Calculated properties

Task: estimate the ωB97X-D3(BJ) result for the gas-phase reaction Rh(CH₂CHCH₂)(CO)₂ + CH₃SH → Rh(CH₃S)(CO)₂ + CH₃CHCH₂.
Answer: length of the new rhodium–sulfur bond in the first reaction product 2.26 Å, Mayer's bond order for the new rhodium-sulfur bond in the first-listed product 0.79, Hirshfeld atomic charge of rhodium in product 1 0.16 e, length of the newly formed H–C bond in the second product 1.10 Å and second-product Mayer bond order for the newly created H–C bond 0.96